First-principles data

| formula | symmetry | method | result | lab value |
|---|---|---|---|---|
| triclinic Ca2FeAlO5 | P1, #1 | r2SCAN | calculated minimum direct band gap 1.56 eV | - |
| CsAuSb | C2/m | r2SCAN | V/N 36.2 Å^3/atom | - |
| trigonal Cd4I5Cl | P3m1, #156 | HSE06 | calculated Eg 2.65 eV | - |
| rhombohedral MgCO3 | R32, #155 | HSE06 | calculated minimum direct band gap 7.27 eV; density ρ 2.88 g/cm^3 | MgCO3 (magnesite, R-3c): density = 3 g/cm³ (288 to 293 K) |
| trigonal BaInGeH | P3m1, #156 | HSE06 | calculated Eg 0.83 eV | - |
| tetragonal Sc2BC2 | I4/mmm, #139 | r2SCAN | rigidity modulus 77.7 GPa; Young's modulus 198 GPa | - |
| NaLa2TaO6 | R3 | r²SCAN+rVV10 | V/N 13.7 Å^3/atom | - |
| rhombohedral CsKRh2Te4 | R-3m, #166 | r2SCAN | rigidity modulus 25 GPa; Young's modulus 62 GPa | - |